Formula & Symmetry & System & Theory & Remark & Result \\
\hline
bare Co(0001) surface & - & reaction Hf(NMe2)4 → Hf(NMe2)3* + NMe2* (Hf(NMe2)4 = tetrakis(dimethylamido)hafnium) at a full inhibitor layer of aniline (bound by aniline → C6H6N* + ½ H2; 2.0 per nm²), 1.47 nm² surface unit cell & r²SCAN+rVV10 & the inhibitors move aside, over an unknown barrier & reacting Hf-N distance at the transition state 2.44 Å; reacting N-Co distance at the transition state 2.60 Å \\
amorphous InGaZnO4 (cooled at 3 K/ps) & - & Ga atom (bonded to 4 O at 1.80 to 1.91 Å), defect-free, quenched sample 1 & HSE06 on r²SCAN geometries & such values missed their lab check; a learned potential made the glass & ⁷¹Ga quadrupole coupling constant (C_Q) 25.5 MHz \\
C (carbon) & Fd-3m, #227 & pair made of an O substitutional and a Sn substitutional (O$_{\mathrm{C}}$–Sn$_{\mathrm{C}}$), charge 0, atom: O with 2 C at 1.40 Å and 1 Sn at 1.88 Å, part of the defect & HSE06 ΔSCF on r²SCAN geometries & such values missed their lab check & O 1s core-level shift with respect to the oxygen interstitial in the 0 charge state 0.99 eV \\
pyrite-type nickel diarsenide & Pa-3, #205 & geometry optimized at the r²SCAN level & r²SCAN + Boltzmann transport with a constant mean free path & this method missed its lab check & 295 K ordinary Hall coeff. (low field, − for electrons, + for holes) 16.5 ×10⁻¹⁰ m³/C \\
amorphous InGaZnO_x (In/Ga/Zn molar ratio 2/2/1) & - & Zn atom (bonded to 5 O; to 6 O without the defect; 2.67 Å from the defect) at interstitial H (charge -1; as a hydroxyl; nearest metals Zn at 2.3 Å, Zn at 2.4 Å, Ga at 2.7 Å, Zn at 2.7 Å and Ga at 2.7 Å) & HSE06 on r²SCAN geometries & such values missed their lab check; a learned potential made the glass; the structure isn't a minimum in HSE06; metals trap two of the electrons, and in HSE06 such forms are almost never as stable as charge +1 & zinc-67 quadrupolar coupling C_Q -29.1 MHz \\
gas-phase reaction Al(iPr-amd)(C2H5)2 → Al(CH3CH(CH3)NC(CH2)NCH(CH3)CH3)(C2H5) + C2H6 & - & iPr-amd: N,N'-diisopropylacetamidinate & ωB97M-V//PBE0-D3(BJ) & this method missed its lab check on main-group barriers & activation enthalpy at 298 K (one step) 253.6 kJ mol⁻¹ \\
Rh(PF$_{3}$)$_{2}$ adsorbed at the Si-terminated (011) face of MnP-structured RhSi, with axes b < a < c & - & - & rev-vdW-DF2 & - & shortest interfacial Rh–Si bond, adsorbate Rh to surface Si 2.32 Å; shortest bond between an Rh atom of the adsorbate and an Rh atom of the surface 2.78 Å; longest Rh-P bond length in the adsorbate 2.20 Å; d(F–P) in the adsorbate 1.58 Å \\
H interstitial in amorphous In-Zn-O (In:Zn = 1:2) & - & model 1 (156 atoms/cell), Fermi level at E$_{C}$, reservoir ½H$_{2}$ & DD-PBE0 & a learned potential made the glass; not checked against measurements; includes a lasting rearrangement of the glass & minimum E$_{form}$ over sites (q = -1, hydroxyl next to 2 trapped electrons) 0.33 eV \\